MoCp2 adsorbed on Mo(110); rev-vdW-DF2 (remark: this method missed its lab check); formation energy (reference species: Mo(s), CH$_{4}$(g), H$_{2}$(g)) 8.26 eV
gas-phase reaction WCl → W + Cl; ωB97M-V//PBE0-D3(BJ) (remark: a ground state's spin is unsure); BDE_298 413.1 kJ/mol; free energy change ΔG for the reaction at 298 K, 1 bar 387 kJ/mol; free energy change ΔG for the reaction at 500 K, 1 bar 368 kJ/mol; free energy change ΔG for the reaction at 700 K, 1 bar 350 kJ/mol
SiHCl$_{2}$* on Ni–Si-terminated NiSi(111) with 1.9 preadsorbed Cp groups per nm², 1.54 nm² surface supercell; RPBE//rev-vdW-DF2 (remark: the same calculation in rev-vdW-DF2 missed its lab check on clean surfaces; the clean surface's cell may differ in width); adsorption energy relative to that on the clean surface (positive = destabilized) -0.02 eV
TaC (tantalum carbide) (space group Fm$\bar{3}$m, No. 225), Cu diffusion by exchange with a vacancy, occupying the C lattice site, associated with a missing C atom; RPBE on r2SCAN geometries (remark: not checked against measurements); binding energy of the solute–vacancy pair (positive values mean binding) 0.08 eV
Ru_3 cluster on α-cristobalite SiO$_{2}$(101) with 4.9 Si-CH$_{3}$ groups per nm², most favorable adsorption geometry found, cluster unreacted with the surface; PBEsol (remark: the same calculation in r2SCAN+rVV10 missed its lab check; may include a change of the surface itself; rests on an intact structure that is metastable against reacting with the surface); detachment energy of one atom to an isolated adatom 3.41 eV
a-Al$_{2}$O$_{3}$ with OH coverage of 7.2 nm⁻², B atom (in B2H6; bonded to 3 H, and to O of the surface) of reacted B2H6 (rearranged), coverage 0.90 × 10¹⁴ cm⁻²; HSE06 ΔSCF on r2SCAN+rVV10 geometries (remark: its lab check passed, but had no case like this; one small patch, and a learned potential made the glass; the surface is metastable, as it has a lower form; other products may be lower); B 1s binding energy (referenced to the vacuum level of the adsorbate-free surface, calibrated to one measured line) 195.39 eV
a-InGaZnO (In:Ga:Zn = 2:1:1), O atom (bonded to 1 In, 1 Ga and 1 Zn at 1.82 to 2.18 Å), pristine, quenched model 1; r²SCAN (remark: such values missed their lab check; a learned potential made the glass); electric quadrupole coupling constant C_Q of the O-17 nucleus 4.86 MHz; asymmetry parameter of the nuclear quadrupole interaction 0.49
the third transition state in the aqueous cleavage of the Si-Si bond of Si(OH)F2-SiH3 (a cluster model of silicon) by HF2⁻, 3 further explicit waters, etchant at 1 mol/L, associative path; at this point: Si-Si breaks; B3LYP-D4/C-PCM; silicon–silicon separation along the bond to the leaving group 3.477 Å; modulus of the imaginary frequency ω$_{i}$ 63 cm⁻¹
a-InGaZnO$_{4}$ (low density, 4.75 g/cc), O atom (bonded to 2 In, 1 Ga and 1 Zn at 1.89 to 2.23 Å), pristine, quenched model 8; HSE06 on r2SCAN geometries (remark: such values missed their lab check; a learned potential made the glass); electric quadrupole coupling constant C_Q of the O-17 nucleus -1.70 MHz
am-In$_{2}$O$_{3}$, O atom (bonded to 4 In; 3.34 Å from the defect) at interstitial H (charge -1; as H on metal; nearest metals In at 1.9 Å, In at 2.0 Å, In at 2.8 Å, In at 2.8 Å and In at 3.3 Å); r²SCAN (remark: such values missed their lab check; a learned potential made the glass; usually not the lowest form at this charge); electric quadrupole coupling constant C_Q of the O-17 nucleus 2.14 MHz; asymmetry parameter of the nuclear quadrupole interaction 0.70
individual Ru adatom on Co(0001) in the presence of 0.25 ML of coadsorbed C; r2SCAN+rVV10 (remark: not checked against measurements; the adatom is metastable, as it's lower once it enters or rearranges the surface; it may sink or react before it hops; the added element's arrangement is assumed); minimum activation energy for surface diffusion by hopping 1.549 eV
Ta$_{2}$C (tantalum hemicarbide) (space group P$\bar{3}$m1, No. 164), Ta vacancy diffusion, self-diffusion, chemical potentials bounded by the elemental phases or spontaneous vacancy formation, competing compounds not considered; optB86b-vdW on r2SCAN geometries (remark: the same calculation in r2SCAN missed its lab check; diffusion in real samples may be far faster); diffusion activation energy at the equilibrium vacancy concentration under Ta-rich conditions 8.46 eV; diffusion activation energy at the equilibrium vacancy concentration under C-rich conditions 7.47 eV
AlTi$_{2}$C (space group P6$_{3}$/mmc, No. 194), H interstitial ($\mathrm{H_{i}}$), another low-energy site, H coordinated by 3 Ti, 3 Al and 1 C, 2.07 Å from the nearest ideal Ti lattice site; PBEsol on rescaled r2SCAN geometries (remark: not checked against measurements); energy relative to the most stable r2SCAN site (H with 1 Al and 3 Ti neighbors) excluding zero-point energy 0.10 eV
perovskite compound SrHfO$_{3}$, coherent (001) layer, biaxial misfit strain u$_{m}$ = +2%, Pnma phase; DD-PBE0 on r2SCAN+rVV10 geometries (remark: not checked against measurements); calculated band gap 6.21 eV
clean Cu(111), trichloro(cyclopentadienyl)hafnium adsorbed on a full inhibitor layer of butanethiol (bound by BuSH → C4H9S* + ½ H2; 6.1 per nm²), 1.48 nm² surface unit cell; r2SCAN+rVV10 (remark: not checked against measurements); E$_{ads}$ of the molecule (negative = bound) -0.36 eV
AlN (aluminum nitride), complex of the Al vacancy and O incorporated on the N sublattice ($\mathrm{V_{Al}}$–$\mathrm{O_{N}}$), energetically preferred configuration in each charge state; DD-r2SCAN (remark: the spin is unsure; not checked against measurements); (0/-) CTL above the VBM 2.52 eV; d(E$_{T}$ − E$_{V}$)/dp, 0/-1 level 2 meV/GPa; shift per unit pressure of the (0/-1) trap depth measured from the conduction band edge, E$_{C}$ − E$_{T}$ 42 meV/GPa